Calculated properties

We ran r2SCAN meta-GGA on Sr₂MnCd₂As₂O₂ (I4/mmm, tetragonal) and found that its ΔEf is -1.50 eV per atom.
When LiMgAlF₆ (R3, rhombohedral) is calculated with r2SCAN meta-GGA, the atomic volume is 10.4 Å3/atom.